Zn2NiAsO6 (C2/c); r2SCAN+U and HSE06; static k value 11.5
NaZn(CO3)(OH) (Pc); r²SCAN; static k value 7.6
Rb2TiSi6O15 (Cc); r²SCAN; static k value 7.4
spinel HgCr2S4; r2SCAN and HSE06; static k value 12.6
Sr4FeNbO8 (Cmmm); r2SCAN+U and HSE06; static k value 28.5
AgBS2 (P2_1); r²SCAN; static k value 8.3
YBi(BO3)2 (R-3); r²SCAN; static k value 20.7
SrCaMgSbP (Cmc2_1); r2SCAN and r2SCAN+rVV10; static k value 14.2
Ag2HgGeTeS3 (Cm); r2SCAN and r2SCAN+rVV10; static k value 15.2
Ag2PbO2 (C2/c); r²SCAN; static k value 12.0
La3ScS6 (Pnnm); r²SCAN; static k value 20.7
BaIrSbO6 (P312); r2SCAN and HSE06; static k value 11.0
Ca2MnTiO6 (P21/c); r2SCAN+U and HSE06; static k value 44.9
KSb2 (C2/m); r2SCAN and r2SCAN+rVV10; static k value 18.3
MgAl2Si6O16 (P1); r²SCAN; static k value 4.5
Cs4Sb2O5 (Cm); r2SCAN and r2SCAN+rVV10; static k value 9.2